Simulation summary

Task: estimate the r2SCAN meta-GGA result for an interstitial He atom (He_i) in Hf2Ta4Rh5Ir2Sb7 (space group P1, triclinic).
Answer: M_tot(host cell + one He atom) − M_tot(host cell) 0.00 Bohr magnetons

Task: estimate the r2SCAN meta-GGA result for an interstitial He atom (He_i) in Na2Pd3Pt3GeSi3 (space group Cm, monoclinic).
Answer: M_tot(host cell + one He atom) − M_tot(host cell) 0.00 Bohr magnetons

Q: What does r2SCAN meta-GGA give for an interstitial He atom (He_i) in Zr7SiAs6 (space group R-3, rhombohedral)?
A: The M_tot(host cell + one He atom) − M_tot(host cell) is 0.00 Bohr magnetons.

Q: What does r2SCAN meta-GGA give for interstitial He in Zr4Ta4N11 (space group C2/m)?
A: The M_tot(host cell + one He atom) − M_tot(host cell) is 0.00 Bohr magnetons.

Task: estimate the r2SCAN meta-GGA result for an interstitial He atom (He_i) in KSc6Zr2N9 (potassium scandium zirconium nitride) (space group P-3m1, trigonal).
Answer: M_tot(host cell + one He atom) − M_tot(host cell) 0.00 Bohr magnetons

Q: What does r2SCAN meta-GGA give for an interstitial He atom (He_i) in Ca3CrN3 (calcium chromium nitride) (space group Cmcm, orthorhombic)?
A: The M_tot(host cell + one He atom) − M_tot(host cell) is 0.00 Bohr magnetons.

Q: What does r2SCAN meta-GGA give for interstitial He in Hf(CN2)2 (space group P42/mnm)?
A: The M_tot(host cell + one He atom) − M_tot(host cell) is 0.00 Bohr magnetons.

Task: estimate the r2SCAN meta-GGA result for an interstitial He atom (He_i) in NaWO3 (sodium tungsten oxide) (space group Pnma, orthorhombic).
Answer: M_tot(host cell + one He atom) − M_tot(host cell) 0.00 Bohr magnetons

Task: estimate the r2SCAN meta-GGA result for an interstitial He atom (He_i) in Ti6IrPt6Ge2As5 (space group P1, triclinic).
Answer: M_tot(host cell + one He atom) − M_tot(host cell) 0.00 Bohr magnetons

Task: estimate the r2SCAN meta-GGA result for an interstitial He atom (He_i) in Ca-Y-Ni-Ir compound Ca2Y3Ni10Ir2 (space group Imm2, orthorhombic).
Answer: M_tot(host cell + one He atom) − M_tot(host cell) 0.00 Bohr magnetons

Q: What does r2SCAN meta-GGA give for interstitial He in Ca2Pd3O8 (space group C2/m)?
A: The M_tot(host cell + one He atom) − M_tot(host cell) is 0.00 Bohr magnetons.

Task: estimate the r2SCAN meta-GGA result for an interstitial He atom (He_i) in Sc4N3 (scandium nitride) (space group R-3m, rhombohedral).
Answer: M_tot(host cell + one He atom) − M_tot(host cell) 0.00 Bohr magnetons